DFT results

| formula | space group | method | remark | E_mix (ref. Ba2CaB2S6 and Ba2CaB2Se6, both C2/m) [meV/atom] |
|---|---|---|---|---|
| Ba2CaB2Se4S2 | P-1 | r²SCAN+rVV10 | doubtful: it includes the strain energy of another functional's geometry | 0.303 |